Relaxed structures from a DFT study of a free-standing 0.98 nm diameter [001] nanowire of Ta2Si (I4/mcm); 24 atoms per repeat

They can include metastable forms, forms that only their symmetry keeps from distorting, and reference structures, such as a clean host or a free molecule. Many lattices were held, and may come from another functional.

A wire (8 Si and 16 Ta atoms), relaxed in PBEsol:
24
Lattice="5.0566 0 0 0 20.6 0 0 -10.3 17.8401" pbc="T F F"
Ta 2.528 4.693 5.318
Ta 2.528 7.272 5.304
Ta 0 3.183 5.483
Ta 0 6.267 6.385
Ta 2.528 2.128 6.681
Si 1.292 8.49 7.178
Si 3.765 8.49 7.178
Si 1.246 4.195 7.437
Si 3.811 4.195 7.437
Ta 0 2.028 8.099
Ta 2.528 6.324 8.074
Ta 2.528 0.787 9.335
Ta 0 7.632 9.354
Ta 2.528 8.876 9.45
Ta 2.528 3.412 9.536
Ta 0 4.889 9.617
Ta 0 1.936 10.646
Ta 2.528 6.164 10.832
Si 1.263 8.383 11.584
Si 3.794 8.383 11.584
Ta 2.528 1.674 11.778
Si 1.267 3.975 11.841
Si 3.79 3.975 11.841
Ta 0 6.251 12.109

A wire (8 Si and 16 Ta atoms), relaxed in r2SCAN:
24
Lattice="5.0566 0 0 0 20.6 0 0 -10.3 17.8401" pbc="T F F"
Ta 2.528 4.692 5.294
Ta 2.528 7.293 5.285
Ta 0 3.176 5.448
Ta 0 6.288 6.378
Ta 2.528 2.105 6.655
Si 1.306 8.5 7.18
Si 3.75 8.5 7.18
Si 1.246 4.18 7.419
Si 3.811 4.18 7.419
Ta 0 2.016 8.101
Ta 2.528 6.318 8.07
Ta 2.528 0.754 9.331
Ta 0 7.653 9.352
Ta 2.528 3.387 9.54
Ta 2.528 8.904 9.458
Ta 0 4.888 9.611
Ta 0 1.922 10.673
Ta 2.528 6.167 10.846
Si 1.263 8.392 11.594
Si 3.794 8.392 11.594
Ta 2.528 1.68 11.814
Si 1.266 3.976 11.856
Si 3.791 3.976 11.856
Ta 0 6.261 12.129

A wire (8 Si and 16 Ta atoms, net moment 2.4 μB), relaxed in r2SCAN:
24
Lattice="5.0566 0 0 0 20.6 0 0 -10.3 17.8401" pbc="T F F"
Ta 2.528 4.711 5.284
Ta 2.528 7.281 5.278
Ta 0 3.22 5.434
Ta 0 6.274 6.384
Ta 2.528 2.09 6.649
Si 1.309 8.488 7.185
Si 3.748 8.488 7.185
Si 1.254 4.167 7.422
Si 3.803 4.167 7.422
Ta 0 2.001 8.086
Ta 2.528 6.306 8.08
Ta 2.528 0.746 9.31
Ta 0 7.649 9.357
Ta 2.528 8.907 9.457
Ta 2.528 3.372 9.551
Ta 0 4.888 9.612
Ta 0 1.943 10.673
Ta 2.528 6.169 10.85
Si 1.265 8.4 11.593
Si 3.791 8.4 11.593
Ta 2.528 1.691 11.811
Si 1.264 3.986 11.866
Si 3.793 3.986 11.866
Ta 0 6.271 12.134
